MgRhSn2 (C2/m) by r2SCAN meta-GGA -> mass per unit volume 6.93 g cm⁻³, energy relative to competing phases -31 meV atom⁻¹, E_coh 3.85 eV atom⁻¹, D(E_F) 0.29 per eV per atom